| Crystal | Symmetry | System | Method | Remark | Result |
|---|---|---|---|---|---|
| Pt3Ni4Al7 | P4/mmm | Ga substituting for Al (site 4 of 4), 3.57% Ga | r²SCAN+rVV10 | - | density of states within about 0.4 eV of the Fermi level 0.387 states/eV per atom |
| Ta5NbTe8 | Pm, #6 | - | PBEsol+DMFT | - | largest lasting moment of a d shell in the paramagnet 0.098 μB; largest instantaneous moment of a d shell 1.710 μB; mass enhancement of the quasiparticles 1.018 |
| BaAu6Si8 | R-3 | Ga substituting for Si (6-fold site), 1 in 16 | optB88-vdW | - | density of states within about 0.4 eV of the Fermi level 0.377 states/eV per atom |
| Pt5Se9Te | P1, #1 | substitutional Nb impurity at the Pt site (Nb_Pt) (site 5 of 5), sublattice concentration 1/10 | r²SCAN+rVV10 | - | density of states within about 0.4 eV of the Fermi level 0.287 states/eV per atom |
| HfMoS2TeSe | Imm2, #44 | - | MS1 | doubtful: it includes the strain energy of another functional's geometry | energy of formation -0.81 eV/atom |
| LaAuGe2 | P2_1/m, #11 | - | PET-MAD-S 1.6 (machine-learned potential) | - | volume 22.2 Å³/atom |
| Ba5Ca(101) surface | P4/mmm, #123 | slab thickness = 13.7 Å | HSE06 | - | work function 2.29 eV |
| tetragonal VIr | - | substitutional Pb impurity at the Ir site (Pb_Ir), sublattice concentration 1/16 | r²SCAN | - | lattice constant a 2.741 Å; lattice constant c 3.698 Å; mean distance from the doped site to its 12 nearest neighbours 2.812 Å; change in volume per atom 1.851 % |
| Co3NiAg2Al6 | I4mm, #107 | - | PBEsol | - | bulk modulus 148 GPa |
| RbAgH2Br4(010) surface | I222, #23 | slab thickness = 12.1 Å | PBEsol | - | ionization energy 5.93 eV |
| HfZr4N4 | I4/m, #87 | substitutional Ta impurity at the Hf site (Ta_Hf), sublattice concentration 1/4 | PET-OMAD-S (machine-learned potential) | - | substitution energy 0.88 eV |
| Ba2PdSe | R-3m, #166 | - | PBEsol | - | elastic constant C13 26.56 GPa; elastic constant C33 54.45 GPa; elastic constant C44 23.83 GPa; Poisson's ratio (Hill average) 0.283; longitudinal speed of sound in a polycrystal 3.237 km/s; transverse speed of sound in a polycrystal 1.781 km/s |